{"compound": "Pb2ZnFeO6", "space_group": "R3, No. 146", "system": "+3% uniaxial strain along [0001]", "method": "vdW-DF-cx", "total magnetic moment per atom [μ_B/atom]": 0.21}
{"compound": "AlMo2N", "space_group": "P63/mmc, No. 194", "method": "r²SCAN+rVV10", "electronic DOS in a window of about ±0.2 eV centered on the Fermi energy [states/eV per atom]": 0.651}